We ran rev-vdW-DF2//r2SCAN+rVV10 on MoCl5 adsorbed on a full inhibitor layer of butylphosphonic acid (bound by BuPO3H2 → PC4H10O3* + ½ H2; 5.4 per nm²), less one molecule per cell, on bare Cu(111) (1.48 nm² cell) (remark: not checked against measurements; the adsorbed precursor is ionized, so this holds only at about one per cell; the reference layer relaxed to a lower form) and found that its adsorption energy of the intact molecule, negative when bound is -0.91 eV.

We ran ωB97M-V//r2SCAN+rVV10 on MoO2Cl2 adsorbed on a full inhibitor layer of trimethoxy(phenyl)silane (bound by SiPh(OMe)3 + H* → SiC8H11O2* + CH4O; 2.1 per nm²), less one molecule per cell, on amorphous SiO$_{2}$ surface with an OH density of 4.1 nm⁻² (1.45 nm² cell) (remark: not checked against measurements; one patch of a glass that a learned potential made; the reference layer relaxed to a lower form; the slab has a lower form) and found that its adsorption energy of the intact molecule, negative when bound is -1.02 eV.

We ran rev-vdW-DF2//r2SCAN+rVV10 on isopropoxodimethylaluminium adsorbed on a full inhibitor layer of bis(dimethylamino)dimethylsilane (bound by SiMe2(NMe2)2 → SiC6H17N2* + ½ H2; 1.9 per nm²) on Ru (0001), bare (1.57 nm² cell) (remark: not checked against measurements) and found that its adsorption energy of the intact molecule, negative when bound is -1.04 eV.

We ran optB88-vdW//r2SCAN+rVV10 on HfCl4 adsorbed on a full inhibitor layer of aniline (bound by aniline → C6H6N* + H*; 2.7 per nm²), less one molecule per cell, on NiSi(010) without adsorbates, in the Pnma convention that takes b as the shortest axis (1.13 nm² cell) (remark: not checked against measurements; the slab has a lower form) and found that its adsorption energy of the intact molecule, negative when bound is -1.36 eV.